Computed values

At the rev-vdW-DF2 level, the reaction Ru(cymene)(chd)* + O* → Ru(cyclo[CH2CHCHCHCHCH])(cymene)* + OH* on Ru(0001) precovered with 7.5 O per nm² (1.59 nm² cell, chd: 1,3-cyclohexadiene, cymene: p-cymene) shows a C-H distance in the transition state (breaking bond) of 1.32 Å, a H-O distance in the transition state (forming bond) of 1.32 Å, a magnitude of the transition state's imaginary frequency (rigid slab) of 1300 cm-1, a net Bader charge on the adsorbate in the transition state of 0.23 e and a zero-point correction to the forward barrier of -0.18 eV.
According to rev-vdW-DF2, the reaction Ni(CH2CHCH2)2* → Ni(CH2CHCH2)(CH2CHCH)* + H* on Ni-terminated δ-Ni2Si(100) (axes b < a < c) precovered with 2.9 N(CH3)2 per nm² (1.05 nm² cell) (remark: the layer rearranges into a higher form than its reference, and a lower one may exist) has a C-H distance in the transition state (breaking bond) of 1.93 Å, a magnitude of the transition state's imaginary frequency (rigid slab) of 494 cm-1, a net Bader charge on the adsorbate in the transition state of -0.56 e and a zero-point correction to the forward barrier of -0.15 eV.
At the rev-vdW-DF2 level, the reaction Me-amd* → CH3NC(CH3)NCH2* + H* on Sc/Si-terminated ScSi(010) (axes c < a < b) (Me-amd: N,N'-dimethylacetamidinate) shows a C-H distance in the transition state (breaking bond) of 1.84 Å, a magnitude of the transition state's imaginary frequency (rigid slab) of 794 cm-1, a net Bader charge on the adsorbate in the transition state of -1.33 e and a zero-point correction to the forward barrier of -0.22 eV.
At the rev-vdW-DF2 level, the reaction CH2* → CH* + H* on Al-terminated Ni2Al3(10-11) shows a C-H distance in the transition state (breaking bond) of 1.60 Å, a magnitude of the transition state's imaginary frequency (rigid slab) of 1123 cm-1, a net Bader charge on the adsorbate in the transition state of -2.14 e and a zero-point correction to the forward barrier of -0.15 eV.
According to rev-vdW-DF2, the reaction Ir(CH2CHCHCH2)(Cp)* → Ir(CH2CHCCH2)(Cp)* + H* on Ir(211) precovered with 1.6 (Cp) per nm² (slab cell with a surface area of 1.82 nm²) has a C-H distance in the transition state (breaking bond) of 1.19 Å, a magnitude of the transition state's imaginary frequency (rigid slab) of 57 cm-1, a net Bader charge on the adsorbate in the transition state of -0.02 e and a zero-point correction to the forward barrier of -0.09 eV.
According to rev-vdW-DF2, the reaction Mo(Cp)* → Mo(cyclo[CCHCHCHCH])* + H* on Si-terminated Mo5Si3(110) has a C-H distance in the transition state (breaking bond) of 1.54 Å, a magnitude of the transition state's imaginary frequency (rigid slab) of 866 cm-1, a net Bader charge on the adsorbate in the transition state of -0.15 e and a zero-point correction to the forward barrier of -0.17 eV.
At the rev-vdW-DF2 level, conversion of the ring species cyclo[CH2CH2CH2CH2CHCH]* to cyclo[CH2CH2CH2CHCHCH]* with release of H* onto Pt(111) shows a C-H distance in the transition state (breaking bond) of 1.54 Å, a magnitude of the transition state's imaginary frequency (rigid slab) of 746 cm-1, a net Bader charge on the adsorbate in the transition state of 0.25 e and a zero-point correction to the forward barrier of -0.17 eV.
At the rev-vdW-DF2 level, the reaction Rh(EtCp)(cod)* → Rh(cyclo[CH2CH2CHCHCH2CHCHCH])(EtCp)* + H* on Rh(111) precovered with 10.2 H per nm² (1.57 nm² cell, cod: 1,5-cyclooctadiene) shows a C-H distance in the transition state (breaking bond) of 1.56 Å, a magnitude of the transition state's imaginary frequency (rigid slab) of 876 cm-1, a net Bader charge on the adsorbate in the transition state of 0.21 e and a zero-point correction to the forward barrier of -0.16 eV.
According to rev-vdW-DF2, the reaction Ni(Me-amd)2* + O* → Ni(CH3NC(CH3)NCH2)(Me-amd)* + OH* on Ni(111) (Me-amd: N,N'-dimethylacetamidinate) (remark: the barrier may be too low, as DFT didn't follow the whole path) has a C-H distance in the transition state (breaking bond) of 1.63 Å, a H-O distance in the transition state (forming bond) of 1.07 Å, a magnitude of the transition state's imaginary frequency (rigid slab) of 412 cm-1, a net Bader charge on the adsorbate in the transition state of -1.20 e and a zero-point correction to the forward barrier of -0.16 eV.
At the rev-vdW-DF2 level, Ni(CH2CHCH2)2* dissociation to Ni(CH2CHCH2)(CH2CHCH)* and H* on NiSi(010) with mixed Ni/Si termination (indexed with b < a < c) shows a C-H distance in the transition state (breaking bond) of 1.51 Å, a magnitude of the transition state's imaginary frequency (rigid slab) of 1049 cm-1, a net Bader charge on the adsorbate in the transition state of -1.67 e and a zero-point correction to the forward barrier of -0.17 eV.
At the rev-vdW-DF2 level, the reaction Ti(N(CH3)2)3(Cp)* → Ti(cyclo[CCHCHCHCH])(N(CH3)2)3* + H* on Si-terminated C54-TiSi2(111) precovered with 17.6 Ti per nm² (slab cell with a surface area of 1.82 nm²) (remark: the program warned about an electronic state) shows a C-H distance in the transition state (breaking bond) of 1.54 Å, a magnitude of the transition state's imaginary frequency (rigid slab) of 790 cm-1 and a zero-point correction to the forward barrier of -0.08 eV.
At the rev-vdW-DF2 level, HCHO* → HCO* + H* on Al/Ru-terminated RuAl(110) shows a C-H distance in the transition state (breaking bond) of 1.44 Å, a magnitude of the transition state's imaginary frequency (rigid slab) of 607 cm-1 and a net Bader charge on the adsorbate in the transition state of -0.91 e.
At the rev-vdW-DF2 level, CH3NH2(a) → CH2NH2(a) + H(a) on the Al-terminated (100) face of NiAl shows a C-H distance in the transition state (breaking bond) of 1.47 Å, a magnitude of the transition state's imaginary frequency (rigid slab) of 1334 cm-1, a net Bader charge on the adsorbate in the transition state of -0.80 e and a zero-point correction to the forward barrier of -0.21 eV.
According to rev-vdW-DF2, the reaction CH3CH(CH2)CH3* → CH3C(CH2)CH3* + H* on Al-terminated D023-ZrAl3(110) has a C-H distance in the transition state (breaking bond) of 1.64 Å, a magnitude of the transition state's imaginary frequency (rigid slab) of 818 cm-1, a net Bader charge on the adsorbate in the transition state of -0.86 e and a zero-point correction to the forward barrier of -0.17 eV.
At the rev-vdW-DF2 level, CH3CH(CH3)OH(ads) → CH3CH(CH2)OH(ads) + H(ads) on Mo(110) at a Cl precoverage of 8.0 nm⁻² (slab cell with a surface area of 1.12 nm²) (remark: the barrier may be too high, as the path starts above the reactants' lowest state; the layer rearranges into a higher form than its reference, and a lower one may exist) shows a C-H distance in the transition state (breaking bond) of 1.56 Å, a magnitude of the transition state's imaginary frequency (rigid slab) of 915 cm-1, a net Bader charge on the adsorbate in the transition state of -0.36 e and a zero-point correction to the forward barrier of -0.17 eV.
At the rev-vdW-DF2 level, the reaction Ta(CH3)3Cl2* → Ta(CH2)(CH3)2Cl2* + H* on Si-terminated TaSi2(10-12) precovered with 3.9 N(CH3)2 per nm² (slab cell with a surface area of 1.53 nm²) (remark: the surface itself rearranges; the layer rearranges into a higher form than its reference, and a lower one may exist; getting through the layer probably has a higher barrier) shows a C-H distance in the transition state (breaking bond) of 1.67 Å, a magnitude of the transition state's imaginary frequency (rigid slab) of 901 cm-1, a net Bader charge on the adsorbate in the transition state of -1.56 e and a zero-point correction to the forward barrier of -0.02 eV.
At the rev-vdW-DF2 level, the CH3CCH* → CH2CCH* + H* step on the (001) face of Al/Cu-terminated η2-CuAl, indexed with b < c < a (remark: the barrier may be too low, as DFT didn't follow the whole path) shows a C-H distance in the transition state (breaking bond) of 2.02 Å, a magnitude of the transition state's imaginary frequency (rigid slab) of 235 cm-1, a net Bader charge on the adsorbate in the transition state of -1.93 e and a zero-point correction to the forward barrier of -0.17 eV.